{"formula": "(0001) Ba3Sc4O9 surface", "sg": "R-3, no. 148", "case": "Sc-terminated, with 3 O beneath", "xc": "DFT (r2SCAN)", "specific surface energy [J/m2]": 1.59}
{"formula": "(011) Sr2InIrO6 double perovskite surface", "case": "terminated by a half layer of In, with O beneath", "xc": "DFT (r2SCAN)", "specific surface energy [J/m2]": 1.16}
{"formula": "Ni2TiSn", "sg": "Fm-3m", "case": "(100) surface, ending in half a plane of Ni over TiSn", "xc": "DFT (r2SCAN)", "specific surface energy [J/m2]": 2.06}
{"formula": "CuAlO(AsO4)", "sg": "P21/c", "case": "(10-2) surface, ending in O over O", "xc": "DFT (r2SCAN)", "specific surface energy [J/m2]": 0.79}
{"formula": "(010) NiS3O9 surface", "sg": "Cc, no. 9", "case": "terminated by a half layer of Ni, with O beneath", "xc": "r²SCAN+U", "specific surface energy [J/m2]": 0.33}
{"formula": "Fe3PdN", "sg": "Pm-3m", "case": "(111) surface, ending in half a plane of N over Fe3Pd", "xc": "DFT (r2SCAN)", "specific surface energy [J/m2]": 1.97}
{"formula": "(10-10) YAuSi surface", "sg": "P63/mmc, no. 194", "case": "terminated by Au (out of AuSi), with Si (out of AuSi) and 2 Y beneath", "xc": "DFT (r2SCAN)", "specific surface energy [J/m2]": 1.52}
{"formula": "(201) Zr2WSi2 surface", "sg": "P4/mbm, no. 127", "case": "Si-terminated, with Zr beneath", "xc": "DFT (r2SCAN)", "specific surface energy [J/m2]": 2.24}
{"formula": "(110) orthorhombic strontium bismuth niobate surface", "case": "O-terminated, with O, Bi and NbO beneath", "xc": "DFT (r2SCAN)", "specific surface energy [J/m2]": 0.99}
{"formula": "(001) Zr5Mo surface", "sg": "C2/m, no. 12", "case": "terminated by a half layer of Zr, with Zr and Zr beneath", "xc": "DFT (r2SCAN)", "specific surface energy [J/m2]": 1.61}
{"formula": "Sn2H3CPO3Cl2", "sg": "P-1", "case": "(01-1) surface, ending in H (out of SnH) over HC (out of HCOCl), Sn, H, O, half a plane of P2O2, OCl (out of HCOCl), Cl, Sn (out of SnH) and SnH", "xc": "r²SCAN+rVV10", "specific surface energy [J/m2]": 0.20}
{"formula": "(210) BiSbTe surface", "sg": "Pnma, no. 62", "case": "Te-terminated, with Bi, Sb and Te beneath", "xc": "r²SCAN+rVV10", "specific surface energy [J/m2]": 0.52}
{"formula": "Ti5TaC4", "sg": "C2/m", "case": "(001) surface, ending in half a plane of Ti over Ti and C", "xc": "DFT (r2SCAN)", "specific surface energy [J/m2]": 2.28}
{"formula": "(01-18) CaAg2(CO3)2 surface", "sg": "R-3, no. 148", "case": "O-terminated, with AgO beneath", "xc": "DFT (r2SCAN)", "specific surface energy [J/m2]": 0.32}
{"formula": "(14-50) Y3ScO6 surface", "sg": "R-3, no. 148", "case": "O-terminated, with Y3O5 beneath", "xc": "DFT (r2SCAN)", "specific surface energy [J/m2]": 1.64}
{"formula": "(111) Rh2Al9 surface", "sg": "P21/c, no. 14", "case": "Al-terminated, with Al and 2 Al beneath", "xc": "DFT (r2SCAN)", "specific surface energy [J/m2]": 1.26}